formula & space group & theory & total magnetic moment per atom [Bohr magnetons per atom] \\
\hline
monoclinic Ga$_2$GeO$_5$ & No. 14 & r²SCAN+rVV10 & 0.0 \\
orthorhombic SnZrKF$_7$ & No. 53 & PBE0 & 0.0 \\
LuPtP & P-6m2 & r2SCAN & 0.0 \\
Cd4Al6O12Te & I-43m & HSE06 & 0.0 \\
W2B & I4/m & PBEsol & 0.0 \\
wurtzite GaP & P63mc & r²SCAN+rVV10 & 0.0 \\
monoclinic AlCuSeS & No. 9 & HSE06 & 0.0 \\
trigonal SnLuSbO$_6$ & No. 149 & HSE06 & 0.0 \\
orthorhombic Ag$_2$TeSe$_2$ & No. 36 & r²SCAN+rVV10 & 0.0 \\
La3RuIn & Cmcm & r2SCAN & 0.0 \\
rhombohedral Zn$_2$TeSe & No. 160 & HSE06 & 0.0 \\
Ge2Te3 & P-31m & r²SCAN+D4 & 0.0 \\